According to Boltzmann equation in the hybrid HSE06, As4BePb2Zn [I-4] (temperature: 300) (remark: k-mesh untested) has a mean lattice thermal conductivity at 300 K by the Boltzmann equation in HSE06 of 10.30 W/(m K), a lattice thermal conductivity in its worst direction at 300 K by the Boltzmann equation in HSE06 of 9.03 W/(m K) and a ratio of the best direction's lattice thermal conductivity to the worst's at 300 K by the Boltzmann equation in HSE06 of 1.21. According to Boltzmann equation in the hybrid HSE06, AsCuGeS [Pmn2_1] (temperature: 300) has a mean lattice thermal conductivity at 300 K by the Boltzmann equation in HSE06 of 8.30 W/(m K), a lattice thermal conductivity in HSE06 at 300 K in the worst direction of 7.09 W/(m K), a ratio of the best direction's lattice thermal conductivity to the worst's at 300 K by the Boltzmann equation in HSE06 of 1.35, a mean width of the phonons, as a share of their frequency, at 300 K by the Boltzmann equation in HSE06 of 1.96 % and a share of the lattice thermal conductivity that is tunnelling between modes at 300 K by the Boltzmann equation in HSE06 of 1.43 %. According to Boltzmann equation in the hybrid HSE06, SbO2(OH) [P21/c] (temperature: 300) has a mean lattice thermal conductivity at 300 K by the Boltzmann equation in HSE06 of 11.87 W/(m K), a lattice thermal conductivity in HSE06 at 300 K in the worst direction of 10.0 W/(m K), a ratio of the best direction's lattice thermal conductivity to the worst's at 300 K by the Boltzmann equation in HSE06 of 1.30, a mean width of the phonons, as a share of their frequency, at 300 K by the Boltzmann equation in HSE06 of 1.86 % and a share of the lattice thermal conductivity that is tunnelling between modes at 300 K by the Boltzmann equation in HSE06 of 1.87 %. At the Boltzmann equation in the hybrid HSE06 level, AlN2Sc [Pmc2_1] (temperature: 300, grain: 1) shows a mean lattice thermal conductivity at 300 K by the Boltzmann equation in HSE06 of 53.34 W/(m K), a lattice thermal conductivity in its worst direction at 300 K by the Boltzmann equation in HSE06 of 40.27 W/(m K), a ratio of the best direction's lattice thermal conductivity to the worst's at 300 K by the Boltzmann equation in HSE06 of 1.53, a mean width of the phonons, as a share of their frequency, at 300 K by the Boltzmann equation in HSE06 of 0.55 %, a share of the lattice thermal conductivity that is tunnelling between modes at 300 K by the Boltzmann equation in HSE06 of 0.32 % and a mean lattice thermal conductivity in grains of 1 nm at 300 K by the Boltzmann equation in HSE06 of 2.07 W/(m K).